Simulation summary

We ran LDA on PbZn3Te4 (R3m) and found that its effective mass of electrons is 0.43 m_e.
We ran TASK on Ga2 Se1 Te2 (Cc) and found that its effective mass of electrons is 0.37 m_e.